First-principles data

## zinc-blende GaAs (F-43m), Ga-site vacancy, charge 0, spin 3/2, about C3v symmetry, nucleus: As with 4 Ga at 2.45 to 2.47 Å, 6.9 Å from the atom with the most spin, mean of 6 alike
r2SCAN on HSE06 geometries results
remark: the isotropic part lacks core polarization; in a test radical the isotropic part was over 25% off the all-electron value
Fermi contact hyperfine constant of ⁷⁵As: 6.93 MHz
axial hyperfine interaction parameter b for ⁷⁵As (where A∥ = a + 2b): 6.00 MHz

## α-quartz SiO<sub>2</sub>, defect pair of As incorporated on the Si sublattice and a native O interstitial, charge 0, spin 1/2, about C1 symmetry, nucleus: As with 5 O at 1.71 to 1.78 Å, part of the defect, 1.72 Å from the atom with the most spin
DD-PBE0 on HSE06 geometries results
remark: the isotropic part lacks core polarization
Fermi contact hyperfine constant of ⁷⁵As: -159 MHz
axial hyperfine interaction parameter b for ⁷⁵As (where A∥ = a + 2b): -3.72 MHz

## 4H-SiC, defect pair of As incorporated on the Si sublattice and N incorporated on the C sublattice, 4H polytype, charge +1, spin 1/2, on the hexagonal site of C and the quasi-cubic site of Si, about Cs symmetry, nucleus: As with 3 C at 1.92 Å, part of the defect and with the most spin
PBEsol on HSE06 geometries results
remark: the isotropic part lacks core polarization; in a test radical the isotropic part was over 25% off the all-electron value
Fermi contact hyperfine constant of ⁷⁵As: 1695 MHz
axial hyperfine interaction parameter b for ⁷⁵As (where A∥ = a + 2b): 131 MHz

## diamond cubic Si, defect pair of substitutional As and a C interstitial, charge 0, spin 1/2, about Cs symmetry, nucleus: As with 1 C at 1.90 Å and 2 Si at 2.34 Å, part of the defect, 1.9 Å from the atom with the most spin
DD-PBE0 on HSE06 geometries results
remark: sensitive to the k-mesh; the isotropic part lacks core polarization
Fermi contact hyperfine constant of ⁷⁵As: -15.5 MHz
axial hyperfine interaction parameter b for ⁷⁵As (where A∥ = a + 2b): -4.35 MHz

## monoclinic Ga<sub>2</sub>O<sub>3</sub>, As incorporated on the O sublattice, charge 0, spin 1/2, on the O site with 3 Ga at a mean 1.91 Å, about Cs symmetry, nucleus: As with 3 Ga at 2.26 to 2.34 Å, part of the defect and with the most spin
DD-PBE0 on HSE06 geometries results
remark: this charge is never the stable one; the isotropic part lacks core polarization
Fermi contact hyperfine constant of ⁷⁵As: 264 MHz
axial hyperfine interaction parameter b for ⁷⁵As (where A∥ = a + 2b): 231 MHz

## monoclinic ZrO2 (P21/c), As on Zr's site, charge 0, spin 1/2, about C1 symmetry, nucleus: As with 4 O at 1.78 to 2.15 Å, part of the defect and with the most spin
PBEsol on HSE06 geometries results
remark: this charge is never the stable one; the isotropic part lacks core polarization; in a test radical the isotropic part was over 25% off the all-electron value
Fermi contact hyperfine constant of ⁷⁵As: 4140 MHz
axial hyperfine interaction parameter b for ⁷⁵As (where A∥ = a + 2b): 72.3 MHz

## beta-Si3N4 (P63/m), As on N's site, charge +1, spin 1/2, on the N site with 3 Si at a mean 1.73 Å, about C3h symmetry, nucleus: As with 3 Si at 2.18 Å, part of the defect and with the most spin
r2SCAN on HSE06 geometries results
remark: this charge is never the stable one; the isotropic part lacks core polarization; in a test radical the isotropic part was over 25% off the all-electron value
Fermi contact hyperfine constant of ⁷⁵As: 138 MHz
axial hyperfine interaction parameter b for ⁷⁵As (where A∥ = a + 2b): 254 MHz

## wurtzite ZnO (P6<sub>3</sub>mc), As incorporated on the O sublattice, charge +1, spin 1, about C1 symmetry, nucleus: As with 4 Zn at 2.35 to 2.47 Å, part of the defect and with the most spin
DD-PBE0 on HSE06 geometries results
remark: the isotropic part lacks core polarization
Fermi contact hyperfine constant of ⁷⁵As: -100 MHz
axial hyperfine interaction parameter b for ⁷⁵As (where A∥ = a + 2b): -110 MHz

## wurtzite AlN, As incorporated on the N sublattice, charge +3, spin 1/2, about C1 symmetry, nucleus: As with 1 N at 1.97 Å and 4 Al at 2.28 to 2.53 Å, part of the defect and with the most spin
r2SCAN on HSE06 geometries results
remark: the isotropic part lacks core polarization; in a test radical the isotropic part was over 25% off the all-electron value
Fermi contact hyperfine constant of ⁷⁵As: -20.9 MHz
axial hyperfine interaction parameter b for ⁷⁵As (where A∥ = a + 2b): 204 MHz